When H diffusion along the fcc Ir Σ3[1$\bar{1}$0](111) STGB is calculated with r2SCAN (remark: this method missed its lab check), the E$_{seg}$ relative to the most stable bulk Ir site (negative = bound) is -0.01 eV. When γ-InSe:P (R3m) with 6.25% of Se replaced by P (1.1 × 10^21 cm^-3) (bulk layered crystal, periodic neutral dopants, site beside 3 In (lower half of its layer, along z), undoped r2SCAN+rVV10 lattice, site symmetry 3m, no SOC) is calculated with r2SCAN on r2SCAN+rVV10 geometries (remark: the same calculation in HSE06 missed its lab check; another form is close in energy, and other methods may prefer it), the calculated ΔE$_{g}$ (undoped host, same hole density, jellium background) is 0.034 eV, the absorption-edge blueshift for the pristine host with as many holes and a uniform compensating background is 0.919 eV, the optical effective mass for the same hole doping modelled by a uniform neutralising background instead of dopants is 0.675 m_e and the unscreened plasma energy of the pristine host with as many holes and a uniform compensating background charge is 1.47 eV.